{"formula": "titanium aluminide (TiAl)", "sg": "P3m1", "case": "Hf_Ti (site 1 of 5), substituted fraction x = 1/20", "xc": "HSE12s", "average DOS within approximately ±0.4 eV of the Fermi level [states/eV per atom]": 0.639}
{"formula": "Zr5Sb3As", "sg": "P63/mcm", "case": "In_Sb, substituted fraction x = 1/12", "xc": "optPBE-vdW", "average DOS within approximately ±0.4 eV of the Fermi level [states/eV per atom]": 0.548}
{"formula": "InCu4Tb", "sg": "F-43m", "case": "Zn_Cu, substituted fraction x = 1/16", "xc": "DFT (PBEsol)", "average DOS within approximately ±0.4 eV of the Fermi level [states/eV per atom]": 1.216, "electron spin polarization in an energy window around E_F [%]": -85.79, "net spin magnetisation per cell [Bohr magnetons]": 23.6, "highest spin magnetic moment among all atomic sites [Bohr magnetons]": 5.826}
{"formula": "RuScK2O6", "sg": "Fm-3m", "case": "La_Sc, substituted fraction x = 1/4", "xc": "OFR2", "average DOS within approximately ±0.4 eV of the Fermi level [states/eV per atom]": 0.429}
{"formula": "Al2VHf", "sg": "P4/mmm", "case": "v_V⁰, 32-atom supercell", "xc": "DFT (r2SCAN)", "average DOS within approximately ±0.4 eV of the Fermi level [states/eV per atom]": 0.665}
{"formula": "Y5Rh2Au", "sg": "Fmmm", "xc": "HISS", "average DOS within approximately ±0.4 eV of the Fermi level [states/eV per atom]": 0.636}
{"formula": "Cu6Ba2P3", "sg": "P-62m", "case": "Ca_Ba, substituted fraction x = 1/6", "xc": "mBEEF", "average DOS within approximately ±0.4 eV of the Fermi level [states/eV per atom]": 0.186}
{"formula": "Ti4SiC2Sb", "sg": "P-6m2", "case": "neutral Ti-on-Sb antisite, 32-atom cell", "xc": "DFT (PBEsol)", "average DOS within approximately ±0.4 eV of the Fermi level [states/eV per atom]": 0.550}
{"formula": "YCaSe2", "sg": "R-3m", "xc": "DFT (LDA)", "average DOS within approximately ±0.4 eV of the Fermi level [states/eV per atom]": 0.369}
{"formula": "NbSn2VS8", "sg": "P2/m", "xc": "rVV10", "average DOS within approximately ±0.4 eV of the Fermi level [states/eV per atom]": 0.326, "electron spin polarization in an energy window around E_F [%]": 64.63, "highest spin magnetic moment among all atomic sites [Bohr magnetons]": 1.496}
{"formula": "Al2V3C", "sg": "P4132", "case": "B_C, 25% B doping", "xc": "DFT (LDA)", "average DOS within approximately ±0.4 eV of the Fermi level [states/eV per atom]": 0.553}
{"formula": "Ru2La2GeSi", "sg": "P4mm", "xc": "r2SCAN+SOC", "average DOS within approximately ±0.4 eV of the Fermi level [states/eV per atom]": 0.655}
{"formula": "Rh2Mg2Sr", "sg": "I4/mmm", "xc": "DFT (LDA)", "average DOS within approximately ±0.4 eV of the Fermi level [states/eV per atom]": 0.484}
{"formula": "TiTa2Sr3O9", "sg": "P-3m1", "case": "N_O (next to 2 Ta), 11.1% N doping", "xc": "OFR2", "average DOS within approximately ±0.4 eV of the Fermi level [states/eV per atom]": 0.179}
{"formula": "In2Ga6N7Sb", "sg": "Pm", "xc": "DFT (PBEsol)", "average DOS within approximately ±0.4 eV of the Fermi level [states/eV per atom]": 0.105}
{"formula": "AuCo2Hf5", "sg": "I4/mcm", "xc": "r2SCAN+SOC", "average DOS within approximately ±0.4 eV of the Fermi level [states/eV per atom]": 0.858}
{"formula": "RhV2C", "sg": "P63/mmc", "case": "v_Rh⁰, 32-atom supercell", "xc": "DFT (PBEsol)", "average DOS within approximately ±0.4 eV of the Fermi level [states/eV per atom]": 0.780}
{"formula": "Pt9TaY2", "sg": "P4/mmm", "case": "Ta_Pt⁰ (site 4 of 4), 24-atom supercell", "xc": "DFT (PBEsol)", "average DOS within approximately ±0.4 eV of the Fermi level [states/eV per atom]": 0.454}
{"formula": "Al2Ti6N", "sg": "P-3m1", "case": "Ge_Al, substituted fraction x = 1/6", "xc": "DFT (LDA)", "average DOS within approximately ±0.4 eV of the Fermi level [states/eV per atom]": 1.018}
{"formula": "Sr2RhGa", "sg": "R3m", "case": "Li substituting for Ga, 1 in 7", "xc": "HSE12s", "average DOS within approximately ±0.4 eV of the Fermi level [states/eV per atom]": 0.595}
{"formula": "AgMo5", "sg": "C2/m", "case": "V_Mo⁰ (site 2 of 3), 36-atom supercell", "xc": "DFT (PBEsol)", "average DOS within approximately ±0.4 eV of the Fermi level [states/eV per atom]": 0.747}
{"formula": "Pd14FeTa", "sg": "P4/mmm", "case": "In_Pd (site 4 of 5), substituted fraction x = 1/28", "xc": "r2SCAN+rVV10", "average DOS within approximately ±0.4 eV of the Fermi level [states/eV per atom]": 0.788, "electron spin polarization in an energy window around E_F [%]": -11.01, "net spin magnetisation per cell [Bohr magnetons]": 8.412, "highest spin magnetic moment among all atomic sites [Bohr magnetons]": 3.571}
{"formula": "NiAu4Cu2", "sg": "I4/mmm", "case": "Cd substituting for Au, 25% Cd", "xc": "DFT (r2SCAN)", "average DOS within approximately ±0.4 eV of the Fermi level [states/eV per atom]": 0.396}
{"formula": "Pt6Ba2BSb", "sg": "R-3m", "case": "Ba_i⁰, 30-atom supercell", "xc": "r2SCAN+SOC", "average DOS within approximately ±0.4 eV of the Fermi level [states/eV per atom]": 0.371}